ωB97X-D3(BJ) run on gaseous Cr(CO)4(SMe2)⁻, doublet, anion of: tetracarbonyl(dimethyl sulfide)chromium finished: Hirshfeld charge on the Cr atom = 0.09 e, least positive Hirshfeld charge on one carbonyl ligand = -0.33 e, most positive Hirshfeld charge on one carbonyl ligand = -0.28 e, Hirshfeld charge on the dimethyl sulfide ligand = 0.11 e, Hirshfeld spin population on the Cr atom = 0.45, lowest Hirshfeld spin population on one carbonyl ligand = -0.01
ωB97X-D3(BJ) run on gaseous CrO2Et2⁺, doublet, rearranged, cation of: diethyldioxochromium finished: Hirshfeld charge on the Cr atom = 0.84 e, Hirshfeld charge on each O atom = -0.23 e, Hirshfeld spin population on the Cr atom = 1.06, Hirshfeld spin population on each O atom = -0.06